[r2SCAN] YUS2 (R-3m): mean atomic volume = 21.5 Å3/atom